Simulation summary

Within r²SCAN, (111) cleavage with H occupying interstitial sites on the fracture plane in copper in #225 (36.17 H atoms/nm² (2 per primitive in-plane cell), charge-neutral supercell, cleavage plane between atomic layers 2.06 Å apart, H in the crystal prior to cleavage) (remark: the guests by themselves already part the crystal; on a coarser k-mesh) is found to have an elongation along the sheet normal of 2.07 Å.